DFT results

Pd2Pt6In in Imm2, +2.25% biaxial strain in the (100) plane, other dimensions held by DFT (r2SCAN) => ⟨dNN⟩ 2.813 Å, shortest In–neighbor distance in the first coordination shell 2.823 Å, longest In bond length in the first coordination shell 2.902 Å
4H-SiC, +1.5% shear strain between [1-100] and [11-20] by hybrid DFT (HSE06) => ⟨dNN⟩ 1.875 Å, shortest Si–neighbor distance in the first coordination shell 1.874 Å, longest Si bond length in the first coordination shell 1.890 Å
Ta2Co2AlAs in I-42d, on the lattice of Ta2Co2AlSb by hybrid DFT (HSE06) => ⟨dNN⟩ 2.496 Å, As-site bond length averaged over the 4 nearest neighbours 2.479 Å
Hg2Cd3S4Te in R3m, +2.25% biaxial strain in the (10-10) plane, other dimensions held by DFT (r2SCAN) => ⟨dNN⟩ 2.613 Å, shortest Hg–neighbor distance in the first coordination shell 2.581 Å, longest Hg bond length in the first coordination shell 2.894 Å
HfTiMo2O10 in P-1, +2.4% uniaxial strain along [001], other dimensions held by DFT (r2SCAN) => ⟨dNN⟩ 1.805 Å, shortest Hf–neighbor distance in the first coordination shell 2.045 Å, longest Hf bond length in the first coordination shell 2.127 Å
RaCrS2 in P4/nmm, +4.5% biaxial strain in the (001) plane, other dimensions held by DFT (PBEsol) => ⟨dNN⟩ 2.612 Å, shortest Ra–neighbor distance in the first coordination shell 3.193 Å, longest Ra bond length in the first coordination shell 3.973 Å
Hf6Bi2P in P-62m, on the lattice of Ti6Bi2P by DFT (r2SCAN) => ⟨dNN⟩ 2.654 Å, avg. 1NN shell distance (Hf site) 2.854 Å
TlAlPAs in I41md, on the lattice of InAlPAs by DFT (r2SCAN) => ⟨dNN⟩ 2.541 Å, Tl-site bond length averaged over the 5 nearest neighbours 2.720 Å
CoFeBi2O8 in Cmmm, +2.25% biaxial strain in the (100) plane, other dimensions held by DFT (r2SCAN) => ⟨dNN⟩ 1.947 Å, shortest Bi–neighbor distance in the first coordination shell 2.164 Å, longest Bi bond length in the first coordination shell 2.189 Å
AuRhO2 in R-3m, +3.6% shear strain between [1-100] and [0001] by hybrid DFT (HSE06) => ⟨dNN⟩ 2.043 Å, shortest Au–neighbor distance in the first coordination shell 2.058 Å, longest Au bond length in the first coordination shell 2.058 Å
In5GaAl2Sb8 in Cm, +3% biaxial strain in the (001) plane, other dimensions held by DFT (PBEsol) => ⟨dNN⟩ 2.913 Å, shortest Ga–neighbor distance in the first coordination shell 2.781 Å, longest Ga bond length in the first coordination shell 3.922 Å
MnCrF6 in R-3, on the lattice of CdCrF6 by DFT (r2SCAN) => ⟨dNN⟩ 1.928 Å, Mn-site bond length averaged over the 6 nearest neighbours 1.950 Å
MoPd3Si5 in P3m1, on the lattice of MoNi3Si5 by DFT (r2SCAN) => ⟨dNN⟩ 2.313 Å, Pd-site bond length averaged over the 8 nearest neighbours 2.366 Å
Ru11Si5 in Pm-3m, on the lattice of Fe11Si5 by DFT (r2SCAN) => ⟨dNN⟩ 2.353 Å, Ru-site bond length averaged over the 8 nearest neighbours 2.406 Å
La3Ni2N6 in I4/mmm, on the lattice of La3Ni2O6 by DFT (r2SCAN) => ⟨dNN⟩ 2.180 Å, avg. 1NN shell distance (N site) 2.187 Å
WO3 in P4/nmm, +2.25% shear strain between [100] and [001] by hybrid DFT (HSE06) => ⟨dNN⟩ 1.816 Å, shortest W–neighbor distance in the first coordination shell 1.739 Å, longest W bond length in the first coordination shell 1.893 Å
Heusler FeCo2Ga, +1.6% biaxial strain in the (001) plane, other dimensions held by DFT (r2SCAN) => ⟨dNN⟩ 2.481 Å, shortest Fe–neighbor distance in the first coordination shell 2.481 Å, longest Fe bond length in the first coordination shell 2.481 Å
pyrite-type IrO2, +3% biaxial strain in the (001) plane, other dimensions held by DFT (r2SCAN) => ⟨dNN⟩ 2.035 Å, shortest Ir–neighbor distance in the first coordination shell 2.035 Å, longest Ir bond length in the first coordination shell 2.053 Å
rhombohedral BiFeO3, +2% biaxial strain in the (11-20) plane, other dimensions held by hybrid DFT (HSE06) => ⟨dNN⟩ 1.995 Å, shortest Bi–neighbor distance in the first coordination shell 2.194 Å, longest Bi bond length in the first coordination shell 2.673 Å
Cu2TiO4 in Fd-3m, on the lattice of Fe2TiO4 by DFT (r2SCAN) => ⟨dNN⟩ 1.927 Å, Cu-site bond length averaged over the 6 nearest neighbours 2.097 Å
SnZn3 in Pm-3m, on the lattice of SnNi3 by DFT (PBEsol) => ⟨dNN⟩ 2.600 Å, Zn-site bond length averaged over the 12 nearest neighbours 2.600 Å
NbRu2Al3 in P4/mmm, +1.12% shear strain between [001] and [100] by DFT (r2SCAN) => ⟨dNN⟩ 2.585 Å, shortest Al–neighbor distance in the first coordination shell 2.513 Å, longest Al bond length in the first coordination shell 2.983 Å
ZnZrPd2 in P63/mmc, on the lattice of MgZrPd2 by DFT (r2SCAN) => ⟨dNN⟩ 2.700 Å, Zn-site bond length averaged over the 6 nearest neighbours 2.640 Å
La2PtLi in Pmc21, on the lattice of La2PtPd by DFT (r2SCAN) => ⟨dNN⟩ 2.861 Å, Li-site bond length averaged over the 9 nearest neighbours 3.070 Å
WMoS3Te, 2D slab, +0.8% biaxial strain in its plane by DFT (r2SCAN) => ⟨dNN⟩ 2.462 Å, geometric thickness (center to center of the outermost atoms) 3.470 Å, shortest S–neighbor distance in the first coordination shell 2.401 Å, longest S bond length in the first coordination shell 2.435 Å
Pb4Sn3S6Se in Cm, +2% uniaxial strain along [010], other dimensions held by hybrid DFT (HSE06) => ⟨dNN⟩ 2.798 Å
HfO2 in Pmn21, +2.25% shear strain between [100] and [010] by hybrid DFT (HSE06) => ⟨dNN⟩ 2.070 Å, shortest Hf–neighbor distance in the first coordination shell 2.059 Å, longest Hf bond length in the first coordination shell 2.316 Å
SiO2 in P6222, +2.4% uniaxial strain along [0001], other dimensions held by hybrid DFT (HSE06) => ⟨dNN⟩ 1.618 Å, shortest Si–neighbor distance in the first coordination shell 1.618 Å, longest Si bond length in the first coordination shell 1.618 Å
chalcopyrite CuGaS2 in I-42d, -3% uniaxial strain along [110], other dimensions held by hybrid DFT (HSE06) => ⟨dNN⟩ 2.275 Å, shortest S–neighbor distance in the first coordination shell 2.269 Å, longest S bond length in the first coordination shell 2.300 Å
Nb2FeNi9 in P4/mmm, on the lattice of Zr2FeNi9 by DFT (r2SCAN) => ⟨dNN⟩ 2.555 Å, Nb-site bond length averaged over the 12 nearest neighbours 2.597 Å
LaBr3 in R-3, on the lattice of YBr3 by HSE06+D3 => ⟨dNN⟩ 2.909 Å, La-site bond length averaged over the 6 nearest neighbours 2.912 Å
WPbO4 in P213, on the lattice of WSnO4 by DFT (r2SCAN) => ⟨dNN⟩ 1.880 Å, Pb-site bond length averaged over the 3 nearest neighbours 2.348 Å